Computed values

Q: What does r2SCAN+SOC + Boltzmann transport with a constant mean free path give for Rh3Te8 (space group R-3) (r2SCAN structure) (remark: the same calculation in r2SCAN missed its lab check; without dispersion, so weakly bound layers or chains may lie too far apart; so anisotropic that a polycrystal's value can lie far from the mean)?
A: The ordinary R_H (B ∥ a, B → 0, 295 K) is -18.3 ×10⁻¹⁰ m³/C, the ordinary weak-field Hall coefficient at 295 K with the field along the c axis (negative for electron-like carriers) is -15.7 ×10⁻¹⁰ m³/C and the ordinary Hall coefficient R_0 in the weak-field limit at 295 K, averaged over directions (negative for electron-like carriers) is -17.5 ×10⁻¹⁰ m³/C.

Q: What does DFT-r2SCAN give for V_O–H complex with a single H in a-InGaZnO4 (quenched at 3 K/ps) (total charge +1, r(H–Ga) = 1.65 Å, r(H–Zn) = 1.71 Å, r(H···O) = 2.62 Å to the nearest O) (remark: a learned potential made the glass; this method's wavenumbers just missed their lab check)?
A: The highest harmonic wavenumber of H is 1683 cm-1 and the Bader charge of H is -0.45 e.

Q: What does B2GP-PLYP-D3(BJ)//ωB97X-D3(BJ) give for the gas-phase dissociative electron attachment e⁻ + NiOBr → NiBr⁻ + O (remark: not checked against measurements; a ground state's spin is unsure; an electronic state is unsure)?
A: The 0 K thermochemical threshold energy is 1.88 eV.

Q: What does one-shot HSE06 on r2SCAN+rVV10 orbitals and geometries give for the 6-cation-layer α-Al2O3(11-20) slab (corundum, R-3c) in vacuum (lattice allowed to relax in the film plane, areas evaluated as cut, nothing adsorbed, axes of the 4.8 × 4.8 × 13.0 Å cell) (remark: not checked against measurements; the k-mesh can miss a band edge)?
A: The IP (average of both sides) is 8.14 eV, the mean of the top- and bottom-surface EAs is 3.03 eV and the theoretical E_gap (counting any surface states) is 5.11 eV.

Task: estimate the HSE06 ΔSCF on r2SCAN geometries result for As on Zn's site in wurtzite ZnO (space group P63mc) (charge +1, atom: O with 1 As at 1.84 Å and 3 Zn at 2.07 to 2.13 Å, 1.8 Å from the defect) (remark: such values missed their lab check).
Answer: ΔE_B(O 1s) relative to the perfect crystal 1.50 eV

Task: estimate the RPBE ΔSCF on r2SCAN+rVV10 geometries result for a Cl atom (in AlCl2; bonded to Al, and to Ni of the surface) of reacted AlMeCl2 (split into AlCl2 (on Ni and Si) and CH3 (on Si)) on bare (010) surface of NiSi (space group Pnma, b < a and b < c) (adsorbed at an areal density of 0.89/nm²) (remark: not checked against measurements; the thin slab distorts; the surface is metastable, as it has a lower form; other products may be lower).
Answer: core-level Cl 2p3/2 binding-energy shift (relative to Cl bonded to Al in gaseous AlMeCl2, after adding the adsorbate-free surface's work function) -2.72 eV

Q: What does ωB97M(2)//PBE0-D3(BJ) give for the gas-phase reaction Rh(MeCp)(cod) + NH3 → Rh(NH2)(cod) + MeCpH (cod: 1,5-cyclooctadiene) (remark: not checked against measurements; the saddle lies below the separated products; the barrier from the reactants' complex may be much higher)?
A: The one-step enthalpic barrier at 298 K, measured from the isolated reactants is 162.3 kJ/mol.

Q: What does ωB97M-V/SMD//B3LYP-D4 give for the second transition state in the aqueous cleavage of the Si-O bond of Si(OSiH3)F2-OSiH3 (a cluster model of SiO2) by HF with H3PO4 (3 further explicit waters, etchant at 1 mol/L, its parts already together, associative path; at this point: H transfer)?
A: The WBI of the Si–O bond to the leaving group is 0.46, the IAO-derived charge of the silicon center is 2.02 e and the IAO-derived partial atomic charge on the O being displaced is -0.90 e.